Relaxed structures from a DFT study of Ru at the Σ7 (321)[-111] symmetric tilt grain boundary in fcc Rh

They can include metastable forms and reference structures, such as a clean host or a free molecule. Learned potentials proposed many of the starting structures, and made any amorphous part.

A slab (Rh143Ru, net moment 1.2 μB), relaxed in r2SCAN with the first 24 atoms held:
144
Lattice="8.7772 -4.1051 0 2.1943 8.2103 0 0 0 36.84" pbc="T T F"
Rh 3.808 -0.15 16.514
Rh 1.614 3.955 16.514
Rh 8.196 3.955 16.514
Rh 6.025 -1.67 17.04
Rh 3.83 2.435 17.04
Rh 10.413 2.435 17.04
Rh 8.342 -2.913 17.57
Rh 6.148 1.192 17.57
Rh 3.953 5.297 17.57
Rh 1.571 -0.426 17.893
Rh 8.153 -0.427 17.893
Rh 5.959 3.678 17.893
Rh 4.862 -0.426 18.942
Rh 2.667 3.678 18.942
Rh 9.25 3.678 18.942
Rh 2.856 1.192 19.265
Rh 9.439 1.192 19.265
Rh 7.245 5.297 19.265
Rh 9.316 -1.67 19.795
Rh 7.122 2.435 19.795
Rh 4.927 6.54 19.795
Rh 0.517 -0.15 20.321
Rh 7.099 -0.15 20.321
Rh 4.905 3.955 20.321
Rh 1.697 0.466 6.492
Rh 8.28 0.466 6.492
Rh 6.086 4.572 6.492
Rh 3.847 -1.026 6.951
Rh 1.653 3.079 6.951
Rh 8.236 3.079 6.951
Rh 6.038 -2.503 7.415
Rh 3.844 1.602 7.415
Rh 1.649 5.707 7.415
Rh 6.043 0.14 7.869
Rh 3.849 4.245 7.869
Rh 10.431 4.245 7.869
Rh 8.215 -1.349 8.345
Rh 6.02 2.756 8.345
Rh 3.826 6.862 8.345
Rh 1.636 1.313 8.911
Rh 8.219 1.313 8.911
Rh 6.025 5.418 8.911
Rh 3.85 -0.137 9.418
Rh 1.655 3.968 9.418
Rh 8.238 3.968 9.418
Rh 6.048 -1.598 9.922
Rh 3.854 2.507 9.922
Rh 10.436 2.507 9.922
Rh 8.238 -3.061 10.416
Rh 6.044 1.044 10.416
Rh 3.849 5.149 10.416
Rh 1.643 -0.428 10.938
Rh 8.225 -0.428 10.938
Rh 6.031 3.677 10.938
Rh 1.642 2.211 11.424
Rh 8.225 2.211 11.424
Rh 6.031 6.316 11.424
Rh 3.842 0.738 11.919
Rh 1.648 4.844 11.919
Rh 8.231 4.843 11.919
Rh 6.029 -0.746 12.453
Rh 3.835 3.359 12.454
Rh 10.418 3.359 12.454
Rh 8.235 -2.212 12.944
Rh 6.04 1.893 12.944
Rh 3.846 5.998 12.944
Rh 1.652 0.436 13.453
Rh 8.235 0.436 13.453
Rh 6.041 4.541 13.453
Rh 3.846 -1.023 13.973
Rh 1.652 3.082 13.972
Rh 8.235 3.082 13.972
Rh 6.038 -2.489 14.482
Rh 3.843 1.616 14.482
Rh 1.649 5.722 14.482
Rh 6.024 0.14 15.004
Rh 3.83 4.245 15.003
Rh 10.412 4.245 15.004
Rh 8.221 -1.332 15.466
Rh 6.027 2.773 15.466
Rh 3.832 6.878 15.466
Rh 1.653 1.333 15.987
Rh 8.236 1.332 15.987
Rh 6.041 5.438 15.987
Rh 7.139 -2.773 20.848
Rh 4.944 1.333 20.847
Rh 2.75 5.437 20.848
Rh 4.93 -1.333 21.368
Rh 2.735 2.774 21.37
Rh 9.318 2.772 21.369
Rh 2.735 0.14 21.832
Rh 9.316 0.141 21.832
Rh 7.121 4.245 21.831
Rh 0.552 1.617 22.355
Rh 7.135 1.616 22.352
Rh 4.939 5.72 22.353
Rh 7.138 -1.023 22.862
Rh 4.942 3.081 22.863
Rh 2.749 7.19 22.856
Rh 4.942 0.436 23.382
Rh 2.748 4.541 23.386
Rh 9.332 4.54 23.382
Rh 4.942 -2.211 23.891
Rh 2.748 1.888 23.889
Rh 9.332 1.892 23.893
Rh 2.735 -0.747 24.383
Rh 9.322 -0.745 24.385
Rh 7.125 3.358 24.382
Rh 0.551 0.736 24.918
Rh 7.131 0.739 24.912
Rh 4.941 4.842 24.912
Rh 7.129 -1.894 25.411
Rh 4.932 2.212 25.413
Rh 2.741 6.311 25.419
Rh 4.936 -0.425 25.895
Rh 2.74 3.69 25.91
Rh 9.32 3.679 25.894
Rh 2.75 1.042 26.42
Rh 9.354 1.05 26.428
Rh 7.137 5.148 26.418
Rh 9.337 -1.599 26.91
Rh 7.152 2.505 26.913
Rh 4.94 6.605 26.913
Rh 0.557 -0.156 27.417
Rh 7.142 -0.137 27.415
Rh 4.932 3.975 27.417
Rh 7.121 -2.794 27.922
Rh 4.928 1.314 27.924
Ru 2.735 5.424 27.96
Rh 4.92 -1.349 28.482
Rh 2.725 2.768 28.471
Rh 9.324 2.75 28.486
Rh 9.34 0.143 28.948
Rh 2.752 0.14 28.97
Rh 7.134 4.248 28.964
Rh 0.55 1.605 29.412
Rh 7.135 1.604 29.415
Rh 4.928 5.712 29.418
Rh 7.129 -1.03 29.884
Rh 4.945 3.08 29.882
Rh 2.755 7.183 29.879
Rh 4.99 0.465 30.339
Rh 2.797 4.562 30.339
Rh 9.37 4.577 30.337

A slab (Rh143Ru, net moment 0.5 μB), relaxed in r2SCAN with the first 24 atoms held:
144
Lattice="8.7772 -4.1051 0 2.1943 8.2103 0 0 0 36.84" pbc="T T F"
Rh 3.808 -0.15 16.514
Rh 1.614 3.955 16.514
Rh 8.196 3.955 16.514
Rh 6.025 -1.67 17.04
Rh 3.83 2.435 17.04
Rh 10.413 2.435 17.04
Rh 8.342 -2.913 17.57
Rh 6.148 1.192 17.57
Rh 3.953 5.297 17.57
Rh 1.571 -0.426 17.893
Rh 8.153 -0.427 17.893
Rh 5.959 3.678 17.893
Rh 4.862 -0.426 18.942
Rh 2.667 3.678 18.942
Rh 9.25 3.678 18.942
Rh 2.856 1.192 19.265
Rh 9.439 1.192 19.265
Rh 7.245 5.297 19.265
Rh 9.316 -1.67 19.795
Rh 7.122 2.435 19.795
Rh 4.927 6.54 19.795
Rh 0.517 -0.15 20.321
Rh 7.099 -0.15 20.321
Rh 4.905 3.955 20.321
Rh 1.697 0.467 6.492
Rh 8.28 0.467 6.492
Rh 6.085 4.572 6.492
Rh 3.847 -1.025 6.951
Rh 1.652 3.08 6.951
Rh 8.235 3.08 6.951
Rh 6.038 -2.503 7.415
Rh 3.843 1.602 7.415
Rh 1.649 5.707 7.415
Rh 6.042 0.14 7.868
Rh 3.848 4.245 7.868
Rh 10.431 4.245 7.868
Rh 8.214 -1.349 8.345
Rh 6.02 2.756 8.345
Rh 3.826 6.862 8.345
Rh 1.636 1.313 8.911
Rh 8.219 1.313 8.911
Rh 6.024 5.418 8.911
Rh 3.849 -0.137 9.418
Rh 1.655 3.968 9.418
Rh 8.238 3.968 9.418
Rh 6.048 -1.598 9.922
Rh 3.853 2.507 9.922
Rh 10.436 2.507 9.921
Rh 8.238 -3.061 10.416
Rh 6.043 1.044 10.416
Rh 3.849 5.149 10.416
Rh 1.642 -0.428 10.938
Rh 8.225 -0.428 10.938
Rh 6.031 3.677 10.938
Rh 1.642 2.211 11.424
Rh 8.225 2.211 11.424
Rh 6.031 6.316 11.424
Rh 3.842 0.738 11.919
Rh 1.648 4.844 11.919
Rh 8.231 4.844 11.919
Rh 6.029 -0.746 12.453
Rh 3.835 3.359 12.453
Rh 10.417 3.359 12.453
Rh 8.234 -2.212 12.944
Rh 6.04 1.893 12.944
Rh 3.846 5.998 12.944
Rh 1.652 0.436 13.453
Rh 8.235 0.436 13.453
Rh 6.04 4.541 13.453
Rh 3.846 -1.023 13.973
Rh 1.652 3.082 13.972
Rh 8.235 3.082 13.972
Rh 6.037 -2.489 14.482
Rh 3.843 1.616 14.482
Rh 1.649 5.722 14.482
Rh 6.024 0.14 15.004
Rh 3.83 4.246 15.004
Rh 10.412 4.245 15.004
Rh 8.221 -1.332 15.466
Rh 6.027 2.773 15.466
Rh 3.832 6.878 15.466
Rh 1.653 1.333 15.987
Rh 8.236 1.332 15.987
Rh 6.041 5.438 15.987
Rh 7.138 -2.772 20.848
Rh 4.944 1.332 20.848
Rh 2.75 5.437 20.848
Rh 4.931 -1.332 21.37
Rh 2.735 2.772 21.369
Rh 9.322 2.772 21.369
Rh 2.733 0.141 21.831
Rh 9.314 0.139 21.832
Rh 7.121 4.246 21.832
Rh 7.136 1.619 22.344
Rh 0.551 1.615 22.354
Rh 4.941 5.722 22.353
Rh 7.138 -1.023 22.866
Rh 4.944 3.081 22.863
Rh 2.748 7.187 22.863
Rh 4.945 0.435 23.384
Rh 2.748 4.542 23.384
Rh 9.331 4.536 23.378
Rh 4.945 -2.213 23.892
Rh 2.749 1.892 23.892
Rh 9.33 1.891 23.893
Rh 2.738 -0.745 24.378
Rh 9.323 -0.747 24.378
Rh 7.128 3.357 24.382
Rh 0.55 0.739 24.918
Rh 7.135 0.734 24.927
Rh 4.94 4.844 24.917
Rh 7.128 -1.885 25.421
Rh 4.931 2.212 25.409
Rh 2.742 6.32 25.41
Rh 4.952 -0.425 25.904
Rh 2.737 3.677 25.897
Rh 9.322 3.678 25.9
Rh 2.758 1.041 26.419
Rh 9.321 1.035 26.423
Rh 7.138 5.151 26.416
Rh 9.326 -1.592 26.914
Rh 7.144 2.494 26.913
Rh 4.951 6.614 26.913
Rh 0.557 -0.134 27.417
Ru 7.148 -0.133 27.431
Rh 4.947 3.967 27.415
Rh 7.119 -2.778 27.92
Rh 4.943 1.304 27.922
Rh 2.733 5.417 27.923
Rh 4.93 -1.341 28.474
Rh 2.724 2.76 28.488
Rh 9.314 2.752 28.496
Rh 9.332 0.136 28.95
Rh 2.753 0.143 28.963
Rh 7.138 4.248 28.959
Rh 0.552 1.605 29.424
Rh 7.139 1.591 29.413
Rh 4.938 5.704 29.42
Rh 7.141 -1.018 29.873
Rh 4.945 3.08 29.88
Rh 2.753 7.185 29.881
Rh 4.987 0.467 30.343
Rh 2.801 4.569 30.346
Rh 9.376 4.564 30.335

A slab (Rh143Ru, net moment 0.1 μB), relaxed in r2SCAN with the first 24 atoms held:
144
Lattice="8.7772 -4.1051 0 2.1943 8.2103 0 0 0 36.84" pbc="T T F"
Rh 3.808 -0.15 16.514
Rh 1.614 3.955 16.514
Rh 8.196 3.955 16.514
Rh 6.025 -1.67 17.04
Rh 3.83 2.435 17.04
Rh 10.413 2.435 17.04
Rh 8.342 -2.913 17.57
Rh 6.148 1.192 17.57
Rh 3.953 5.297 17.57
Rh 1.571 -0.426 17.893
Rh 8.153 -0.427 17.893
Rh 5.959 3.678 17.893
Rh 4.862 -0.426 18.942
Rh 2.667 3.678 18.942
Rh 9.25 3.678 18.942
Rh 2.856 1.192 19.265
Rh 9.439 1.192 19.265
Rh 7.245 5.297 19.265
Rh 9.316 -1.67 19.795
Rh 7.122 2.435 19.795
Rh 4.927 6.54 19.795
Rh 0.517 -0.15 20.321
Rh 7.099 -0.15 20.321
Rh 4.905 3.955 20.321
Rh 1.697 0.467 6.492
Rh 8.28 0.467 6.492
Rh 6.086 4.572 6.492
Rh 3.847 -1.025 6.951
Rh 1.653 3.08 6.951
Rh 8.235 3.08 6.951
Rh 6.038 -2.503 7.415
Rh 3.844 1.602 7.415
Rh 1.649 5.707 7.415
Rh 6.043 0.14 7.869
Rh 3.848 4.245 7.869
Rh 10.431 4.245 7.869
Rh 8.214 -1.349 8.345
Rh 6.02 2.756 8.345
Rh 3.826 6.862 8.345
Rh 1.636 1.313 8.911
Rh 8.219 1.313 8.911
Rh 6.025 5.418 8.911
Rh 3.85 -0.137 9.418
Rh 1.655 3.968 9.418
Rh 8.238 3.968 9.418
Rh 6.048 -1.598 9.922
Rh 3.854 2.507 9.922
Rh 10.436 2.507 9.922
Rh 8.238 -3.061 10.416
Rh 6.044 1.044 10.416
Rh 3.849 5.149 10.416
Rh 1.643 -0.428 10.939
Rh 8.225 -0.428 10.939
Rh 6.031 3.677 10.939
Rh 1.642 2.211 11.424
Rh 8.225 2.211 11.424
Rh 6.031 6.316 11.424
Rh 3.842 0.738 11.919
Rh 1.648 4.844 11.919
Rh 8.231 4.844 11.919
Rh 6.029 -0.746 12.454
Rh 3.835 3.359 12.454
Rh 10.418 3.359 12.454
Rh 8.235 -2.212 12.944
Rh 6.04 1.893 12.944
Rh 3.846 5.998 12.944
Rh 1.652 0.436 13.453
Rh 8.235 0.436 13.453
Rh 6.04 4.541 13.453
Rh 3.846 -1.023 13.973
Rh 1.652 3.082 13.972
Rh 8.235 3.082 13.973
Rh 6.037 -2.489 14.482
Rh 3.843 1.616 14.482
Rh 1.649 5.722 14.482
Rh 6.024 0.14 15.004
Rh 3.83 4.245 15.004
Rh 10.412 4.246 15.004
Rh 8.221 -1.332 15.466
Rh 6.027 2.773 15.466
Rh 3.832 6.878 15.466
Rh 1.653 1.333 15.987
Rh 8.236 1.332 15.987
Rh 6.041 5.438 15.987
Rh 7.139 -2.772 20.848
Rh 4.944 1.333 20.847
Rh 2.75 5.437 20.849
Rh 4.93 -1.333 21.369
Rh 2.735 2.773 21.369
Rh 9.317 2.772 21.369
Rh 2.733 0.141 21.831
Rh 9.315 0.14 21.831
Rh 7.12 4.246 21.831
Rh 0.552 1.617 22.354
Rh 7.134 1.617 22.352
Rh 4.941 5.722 22.355
Rh 7.138 -1.022 22.863
Rh 4.943 3.083 22.862
Rh 2.748 7.189 22.86
Rh 4.944 0.437 23.38
Rh 2.748 4.541 23.382
Rh 9.331 4.541 23.382
Rh 4.944 -2.213 23.89
Rh 2.749 1.893 23.89
Rh 9.331 1.893 23.89
Rh 2.74 -0.746 24.379
Rh 9.321 -0.745 24.383
Rh 7.125 3.359 24.382
Rh 0.551 0.739 24.917
Rh 7.134 0.74 24.915
Rh 4.938 4.843 24.918
Rh 7.129 -1.895 25.411
Rh 4.931 2.211 25.414
Rh 2.74 6.32 25.402
Rh 4.933 -0.428 25.893
Rh 2.739 3.677 25.895
Rh 9.323 3.676 25.899
Rh 2.751 1.038 26.414
Rh 9.334 1.044 26.421
Rh 7.141 5.15 26.421
Rh 9.341 -1.595 26.915
Rh 7.144 2.506 26.916
Rh 4.951 6.614 26.912
Rh 0.561 -0.137 27.419
Rh 7.134 -0.139 27.407
Rh 4.946 3.968 27.417
Rh 7.125 -2.791 27.924
Rh 4.924 1.31 27.925
Rh 2.733 5.421 27.925
Rh 4.929 -1.344 28.487
Rh 2.728 2.759 28.506
Rh 9.31 2.756 28.491
Rh 2.749 0.135 28.967
Rh 9.345 0.145 28.992
Rh 7.14 4.247 28.968
Rh 0.548 1.614 29.421
Rh 7.148 1.593 29.418
Rh 4.938 5.699 29.432
Rh 7.141 -1.024 29.881
Rh 4.943 3.081 29.889
Rh 2.743 7.177 29.89
Rh 4.993 0.469 30.339
Ru 2.809 4.569 30.309
Rh 9.382 4.571 30.339
